DFT results

crystal; space group; system; theory; result
Ga4Co5Mn; P4/mmm; -; PBEsol+SOC; "density of states within about 0.2 eV of the Fermi level 0.594 states/eV per atom; largest spin moment on one atom 2.808 μB; largest orbital moment on one atom, in size 0.028 μB"
SnCrSrPbO6; F-43m; -; PBEsol+DMFT; "largest lasting moment of a d shell in the paramagnet 1.967 μB; largest instantaneous moment of a d shell 2.305 μB"
Ga3PAs2; I-4m2; -; HSE06; calculated band gap 1.81 eV
HgZn4S2Se3; R3m; -2.4% biaxial strain in the (10-10) plane; HSE06; calculated band gap 1.87 eV